PBEsol run on the Al vacancy on Ca-terminated I4/mmm Al4Ca(001), ideal cut, lowest-energy termination (remark: not checked against measurements; this ideal face wouldn't be stable in equilibrium) finished: effective formation energy, measured from the perfectly stoichiometric bulk crystal at 300 °C = 1.07 eV
PBEsol run on Ru vacancy on the Al/Ru-terminated (103) surface of Os2Al3-type Ru2Al3, non-reconstructed surface, lowest-γ termination (remark: not checked against measurements; uses lower magnetic states in which it wasn't relaxed) finished: effective formation energy, measured from the perfectly stoichiometric bulk crystal at 300 °C = 0.19 eV